First-principles data

Q: What does r2SCAN give for Cd$_2$MgY in Fm$\bar{3}$m?
A: The electrical resistivity of a square nanowire 8 nm wide at room temperature (r2SCAN) is 22.8 micro-ohm cm.

Q: What does r2SCAN give for ClFHRb in Pmn2$_1$ (remark: without LO-TO splitting)?
A: The highest optical phonon frequency at Γ is 2619 cm^-1.

Task: estimate the r2SCAN result for AgCrGeS$_4$ in P2/m.
Answer: crystal density 4.44 g/cm3, energy relative to the most stable decomposition products 48 meV/atom and cohesive energy (E$_{coh}$) 3.70 eV atom⁻¹

Q: What does r2SCAN give for Li$_6$O$_7$Si$_2$ in P$\bar{4}$2$_1$m?
A: The optical permittivity ε$_{opt}$ is 2.56, the frequency of the lowest-lying optical mode is 132 cm^-1, the top of the phonon spectrum at Γ with the LO–TO correction applied is 1073 cm^-1 and the 1/ε$_∞$ − 1/ε_0 is 0.259.

Task: estimate the r2SCAN, of the electrons alone, at long wavelengths result for Cl$_3$Rb in Pnma.
Answer: optical birefringence 0.382 and n 1.756

Task: estimate the r2SCAN result for LiMnS$_2$ in Pnnm.
Answer: calculated E$_{gap}$ 1.10 eV

Q: What does PBEsol give for Cd$_4$CsSb$_2$Sn in P4/mmm?
A: The crystal density is 6.50 g/cm3 and the density of states at the Fermi energy is 0.20 per eV per atom.

Q: What does r2SCAN give for Y3MgH8 in Pm-3m?
A: The E$_{form}$ is -0.62 eV atom⁻¹.

Task: estimate the r2SCAN result for Pb2GaNbO6 in Cmc21 (no spin).
Answer: crystal density 8.77 g/cm3 and cohesive energy (E$_{coh}$) 5.24 eV atom⁻¹

Q: What does r2SCAN give for InSe$_2$Tl in R$\bar{3}$m (temperature: 600, carriers: electrons, doping: 19)?
A: The relative contribution of polar optical phonons to electron scattering in the pure crystal at 600 K is 89 %, the deformation potential Ξ of the conduction band is 1.8 eV and the ε$_∞$ (AMSET input) is 11.0.

Task: estimate the PBEsol result for CaGa$_2$Pt$_2$ in I4/mmm (wavelength: 633, thickness: 10).
Answer: CIE 1976 colour parameter b* 15, C* (CIE L*C*h) 17, solar absorption efficiency of a flat surface 31 %, T$_{vis}$ (daylight, 10 nm thick film) 43 %, width of the photon-energy range with indefinite permittivity 0.00 eV and reflectance difference between polarizations at 633 nm 7 points

Task: estimate the r2SCAN result for Ni$_3$P$_{10}$Si$_7$ in C2.
Answer: V/N 17.2 Å^3/atom